According to PBEsol on r²SCAN geometries, Si diffusion via vacancies in intermetallic OsAl in Pm-3m, cubic (on the Al sublattice, in a pair with one Al vacancy) (remark: not checked against measurements; in the lowest pair an atom of Os has filled the Al vacancy and left its own site empty) has a binding energy of the solute–vacancy pair (positive values mean binding) of 0.00 eV. According to LAK with a full core hole on r²SCAN geometries, an O atom (neighbours Zn at 1.92 Å (which has 4 O), In at 2.10 Å (5 O), In at 2.25 Å (7 O)) in amorphous ternary oxide containing indium and zinc in a mole ratio of 1 to 1 (pristine, quenched model 7, 1 eV broadening, energies calibrated against the measured ZnO peak) (remark: such values missed their lab check; a learned potential made the glass) has a photon energy at which the O K-edge absorption cross section first reaches 0.25 Mb of 530.71 eV, an E$_{centroid}$ (O K-edge XAS, 528–548 eV) of 538.39 eV, a photon energy of the 1st of 4 absorption maxima at the oxygen K edge of 532.3 eV, an O K-edge photoabsorption peak location (no. 2 of 4) of 536.3 eV, an oxygen K-edge NEXAFS peak position (3rd peak out of 4) of 541.6 eV and an energy position of peak 4 of 4 in the O K-edge X-ray absorption near-edge structure of 546.8 eV. At the LAK on r²SCAN geometries level, a Ga atom (bonded to 4 O; 3.53 Å from the defect) at an O vacancy (charge +2; the missing O was bonded to 2 Ga and 1 Zn; nearest metals Ga at 1.8 Å, Zn at 2.4 Å, Ga at 2.5 Å, Ga at 3.2 Å and Ga at 3.5 Å) in amorphous ternary oxide containing gallium and zinc in a mole ratio of 5 to 1 (remark: such values missed their lab check; a learned potential made the glass) shows a nuclear quadrupole coupling constant C_Q of ⁷¹Ga of 11.2 MHz. At the PBE0-D3(BJ)//ωB97X-D3(BJ) level, the prereaction complex for gas-phase formation of Nb(PH$_2$)Cl$_4$ and HCl from NbCl$_5$ and PH$_3$ by protonolysis (2S+1 = 1) (remark: not checked against measurements) shows an enthalpy minus the summed enthalpies of the isolated reactants, all at 298 K of -62.6 kJ/mol. According to r²SCAN+rVV10, the Si$_2$Cl$_6$ adsorption complex on clean Cu(100) (molecular adsorbate, areal density 0.99 nm⁻²) (remark: this method missed its lab check; at best metastable, as a reacted form is lower in r2SCAN+rVV10) has an E$_{ad}$ (negative values indicate attraction to the surface) of -0.76 eV. At the HSE06 level, the Ir$_{Li}$ defect in ferroelectric LiNbO$_3$ in R3c, rhombohedral (atoms exchanged with reservoirs of the pure elements) (remark: a hybrid suits this metal reservoir poorly; not checked against measurements) shows a defect formation energy with E$_F$ halfway between the VBM and CBM of 3.04 eV, a most stable charge state with the Fermi level at midgap of 2 e, a defect formation energy ΔH$_D$,q (q = +5, E$_F$ = E$_V$) of -7.38 eV, a defect formation energy ΔH$_D$,q (q = +4, E$_F$ = E$_V$) of -6.17 eV, a defect formation energy ΔH$_D$,q (q = +3, E$_F$ = E$_V$) of -4.35 eV and a defect formation energy ΔH$_D$,q (q = +2, E$_F$ = E$_V$) of -2.09 eV. According to optB88-vdW//rev-vdW-DF2, SiI$_2$ adsorbate on delta-Ni$_2$Si(100) indexed with b < a < c, Ni termination, precovered with Si at 13.4 nm⁻² (1.05 nm² surface supercell) (remark: the same calculation in rev-vdW-DF2 missed its lab check on clean surfaces; the surface itself rearranges) has an adsorption energy, with more negative values meaning stronger binding of -2.27 eV. According to PW6B95-D3(BJ)//ωB97X-D3(BJ), the reactant complex of the gas-phase ligand exchange W((CH3)3CN)2(N(CH3)2)2 + SiH2Cl2 → W((CH3)3CN)2(N(CH3)2)Cl + SiH2ClN(CH3)2 (2S+1 = 1) (remark: not checked against measurements) has an enthalpy minus the summed enthalpies of the isolated reactants, all at 298 K of -28.2 kJ/mol. At the rev-vdW-DF2 level, the band of the O-H stretch of hydrogen-bonded OH bonded to Ga and In (the higher in wavenumber of 2 such; one mode per cell) at the reacting site before the step O-SiH2(NEt2)* + H2O → O-SiH2(OH)* + HNEt2 (earlier: SiH2(NEt2)2 binds at O-H and loses NEt2 as HNEt2) on amorphous InGaZnO$_4$ surface model (OH coverage = 6.9 nm⁻²) (1.2 nm² supercell) (remark: not checked against measurements; one small patch, and a learned potential made the glass) shows an IR band intensity per simulation cell (electric field along the surface normal) of 9.6 km/mol. At the r²SCAN ΔSCF on r²SCAN+rVV10 geometries level, an N atom (in CuH3N2; bonded to 2 H and N; donating an H bond to O) of the adsorbed product of the step O-Cu(hfac)* + N2H4 → O-Cu(NHNH2)* + Hhfac (earlier: Cu(hfac)2 binds at O-H and loses hfac as Hhfac) on α-cristobalite SiO$_2$(101) surface with 4.9 single silanol groups per nm² (at a coverage of 0.61/nm²) (remark: its lab check passed, but had no case like this; the product may have lower forms) shows a BE(N 1s) relative to E$_{vac}$ of the surface prior to adsorption (single-line experimental calibration) of 406.30 eV. At the r²SCAN with half a core hole level, an O atom (neighbours Ga at 1.81 Å (which has 4 O), Zn at 2.04 Å (5 O), In at 2.11 Å (6 O)) in amorphous In-Ga-Zn oxide (In:Ga:Zn = 1:2:1) (defect-free, quenched sample 7, 1 eV broadening, energy scale calibrated to ZnO's measured peak) (remark: not checked against measurements; a learned potential made the glass) shows an O K-edge σ$_{abs}$ at peak 1 of 3 of 0.95 Mb, a cross section at the 2nd of 3 maxima in the O K-edge NEXAFS of 0.92 Mb and an O K-edge absorption cross section at the 3rd of 3 peaks of 1.02 Mb. At the r²SCAN molecular dynamics level, one impact of a neutral 50 eV Ar atom on surface-fluorinated monoclinic HfO$_2$(-111) (F areal density 18.3 nm⁻²) (along the surface normal, aimed 0.1 Å off the outermost atom (F), line of flight 0.08 Å from F located 1.8 Å above the top and 0.69 Å from Hf at the top, substrate at 0 K, depths positive below the host's highest atom, negative above) (remark: one trajectory, not a mean) shows a kinetic energy carried by the projectile 0.8 fs into the trajectory of 50.00 eV, a kinetic energy carried by the projectile 5 fs into the trajectory of 49.85 eV, a kinetic energy carried by the projectile 9.2 fs into the trajectory of 47.79 eV, a kinetic energy carried by the projectile 13.7 fs into the trajectory of 33.65 eV, a kinetic energy carried by the projectile 17.1 fs into the trajectory of 15.92 eV and a kinetic energy carried by the projectile 22.4 fs into the trajectory of 1.70 eV. According to RPBE ΔSCF on r²SCAN+rVV10 geometries, a C atom (in C2H5Zn; bonded to 3 H and C) of the adsorbed product of the step ZnEt2 → ZnEt* + Et* on bare Ag(111) (coverage 0.87 per nm²) (remark: not checked against measurements; the product may have lower forms; a charge-transfer final state, so the main line may lie higher) has a C 1s CLS (reference: C bonded to 3 H and C in gas-phase Et2Zn, work function φ of the adsorbate-free surface added) of -1.53 eV. At the r²SCAN+rVV10//rev-vdW-DF2 level, SiHCl$_3$* → SiHCl$_2$* + Cl* on a RuSi(110) slab (CsCl type, Ru/Si-terminated) with a preadsorbed Cl coverage of 7.2 nm⁻² (0.97 nm² surface supercell) (remark: the same calculation in rev-vdW-DF2 missed its lab check on clean surfaces' barriers; the surface itself rearranges; the layer rearranges into a higher form than its reference, and a lower one may exist; DFT didn't follow the whole path) shows a forward activation barrier from the adsorbed reactant of 1.70 eV and a saddle-point energy with respect to the gaseous reactant of 1.29 eV. At the ωB97M-V/SMD//B3LYP-D4 with 12 explicit outer waters level, the reduction [Cu(C$_6$H$_5$O$_3$)(H$_2$O)$_4$]⁺ + e⁻ = [Cu(C$_6$H$_5$O$_3$)(H$_2$O)$_2$] + 2 H$_2$O in aqueous solution (ligand, in any protonation state: maltolate) (remark: the method's mean absolute error on like measurements is 0.19 V) shows a standard half-cell reduction potential versus SHE of -0.11 V. At the binary-encounter-Bethe (BEB) theory on G0W0 levels//ωB97X-D3(BJ) level, gaseous SiMe3Br (name: bromotrimethylsilane) (remark: not checked against measurements) shows an electron energy E$_{max}$ at peak ionization cross section of 66 eV.